Calculated properties

compound	symmetry	measured	method	result
NiCr3O6	R-3, No. 148	-	r²SCAN+U	density 5.34 g/cm³; energy above competing phases 30 meV/atom
BaCuGaP2	P21/c, No. 14	-	HSE06	formation energy -0.7 eV per atom
Y2CuFeO5	Pnma, No. 62	-	r²SCAN+U	largest atomic moment 3.86 μB; magnetisation 0.00 T; lead of parallel spins over the best other order -135 meV per magnetic atom
magnesium monoxide	-	-	diffusion Monte Carlo on cohesion (with LDA's fixed nodes, against r²SCAN)	correction by diffusion Monte Carlo to the cohesive energy -0.11 eV per atom
Bi2O3	R3	Bi2O3 (phase not stated): band gap 2.8 eV (n-type electrode)	r2SCAN	calculated band gap 2.8 eV
CoPd2ZrO6	P-1, No. 2	-	r²SCAN+U	density 6.70 g/cm³
Sc3N	R-3m, No. 166	-	r2SCAN	density 3.42 g/cm³; energy above competing phases 19 meV/atom; cohesive energy 5.30 eV/atom; states at Fermi level 0.38 per eV per atom
PdTe6O13	R-3, No. 148	-	HSE06+D3	formation energy -0.9 eV per atom
Mg3CrSe4	Pm-3m, No. 221	-	r2SCAN	calculated band gap 0.0 eV
CrFeNi2	P4/mmm	-	r2SCAN	volume 11 Å³ per atom
BaSiAs2S6	P21/c, No. 14	-	r2SCAN	density 3.08 g/cm³; cohesive energy 3.80 eV/atom
MgScHfTiO6	R3, No. 146	-	r2SCAN	bulk modulus 177 GPa